| Compound | Space group | System | observed | Method | Remark | Result |
|---|---|---|---|---|---|---|
| AlN | F-43m | Co substituting for Al, 6.25% Co | - | DFT (PBEsol) | - | cell spin magnetic moment 4 μ_B; largest on-site spin moment 2.614 μ_B |
| Ti4MoCo3 | P4/mmm, tetragonal | (110) surface, 4.3 Å thick film | - | r2SCAN+rVV10 | - | surface energy 2.4 J/m2 |
| Mg4Au2Ag3 | P-3m1, trigonal | palladium-on-silver substitution (14-fold site), 1 out of 12 | - | hybrid DFT (HSE06) | - | energy of substitution -0.9 eV |
| V5Se4 | I4/m | Si substituting for V (12-fold site), 10% Si | - | AM05 | - | DOS near EF (about ±0.4 eV) 0.651 states/eV per atom |
| ordered Mg0.5Cd0.5S0.25Te0.75 | Cm, monoclinic | (010) surface, 4.4 Å thick film | - | HISS | - | calculated minimum vertical band gap 3.623 eV |
| Cs3CoCl5 | I4/mcm, tetragonal | neutral lithium interstitial, supercell size: 36 atoms | - | hybrid DFT (HSE06) | - | calculated occupied-unoccupied gap 0.661 eV; cell spin magnetic moment 11 μ_B; largest on-site spin moment 2.656 μ_B |
| SrMgPd2 | R-3m | (11-20) surface, 6.8 Å film | - | HSE03 | doubtful: it includes the strain energy of another functional's geometry | surface energy 0.9 J/m2 |
| CaO4Cl2 | Ccce, orthorhombic | 2D form, 2-layer stack | - | HSE06+D3 | - | mean NN distance 1.681 angstrom; separation of the outermost nuclei along the surface normal 10.79 angstrom; average interlayer distance d 6.526 angstrom |
| Ir7Rh3 | C2/m, monoclinic | (010) surface, 5.7 Å thick film | - | DFT (LDA) | - | DOS near EF (about ±0.2 eV) 1.373 states/eV per atom |
| CaMg2PAs | P3m1, trigonal | neutral arsenic self-interstitial, supercell size: 30 atoms | - | BEEF-vdW | - | cell spin magnetic moment 0.999 μ_B; largest on-site spin moment 0.186 μ_B |
| SrRh2 | P63/mmc, hexagonal | - | - | hybrid DFT (HSE06) | - | DOS near EF (about ±0.4 eV) 0.637 states/eV per atom |
| RhCo5Ni2 | Pmmn, orthorhombic | - | - | vdW-DF2 | - | magnetic moment per atom 1.3 μB per atom |
| InGa3Al2P6 | C222, orthorhombic | - | - | hybrid DFT (HSE06) | - | calculated widest DOS gap near the Fermi level EF 2.293 eV; calculated occupied-unoccupied gap 2.293 eV |
| In2SnO5 | Cmcm, orthorhombic | (001) surface, 15.7 Å thick film | - | HSE12 | - | CBM depth below vacuum 4.4 eV |
| VMo5Ge2 | P-4m2 | neutral Ge-on-Mo antisite (next to 2 V), 32-atom cell | - | rMS-RPBEl | - | DOS near EF (about ±0.4 eV) 0.550 states/eV per atom |
| RhTaO4 | P2/c, monoclinic | (001) surface, 7.7 Å thick film | - | MACE-MPA-0 (machine-learned potential) | - | surface energy 1.2 J/m2 |
| Nb2Pd9Bi | P4/mmm, tetragonal | tantalum-on-niobium substitution, 1 out of 4 | - | DFT (PBEsol) | - | DOS near EF (about ±0.4 eV) 0.695 states/eV per atom |
| Zr4IrGa | I422, tetragonal | (100) surface, 6.6 Å thick film | - | DFT (PBEsol) | - | DOS near EF (about ±0.2 eV) 0.977 states/eV per atom |
| SrMnBi2 | C2 | neutral Mn vacancy (site 1 of 2), 32-atom cell | - | hybrid DFT (HSE06) | - | largest on-site spin moment 4.246 μ_B |
| Zr | Fm-3m | (110) surface, 11.0 Å film | Zr (α (hcp), P63/mmc): mean surface energy 1.9 J/m² | hybrid DFT (HSE06) | doubtful: it includes the strain energy of another functional's geometry | surface energy 1.7 J/m2 |
| Fr2ScTlBr6 | Fm-3m, cubic | neutral thallium self-interstitial, 30-atom supercell, elemental reference states | - | TM | doubtful: it includes the strain energy of another functional's geometry | formation energy E_f 2.0 eV |
| Y2CdSe4 | I41/amd | Cl substituting for Se, 1 in 16 | - | SevenNet-0+D3(BJ) (machine-learned potential) | - | energy of substitution -0.7 eV |
| ordered AlP0.625As0.375 | Cm, monoclinic | - | - | PET-OMat-S (machine-learned potential) | - | bulk modulus K 76 GPa |
| YZnNiGe2 | I-4m2, tetragonal | - | - | optB88-vdW | - | DOS near EF (about ±0.4 eV) 0.259 states/eV per atom |